DFT results

crystal  symmetry  case  theory  remark  calculated energy band gap [eV]
Hg2SnS2Te  I4/mmm  at 3 GPa  PBEsol  -  0.00
Cu6Ga  R-3m  on the lattice of Cu6Pb  HISS+SOC  doubtful: it relaxed to a cell whose proportions differ from the given one's by over 8%  0.00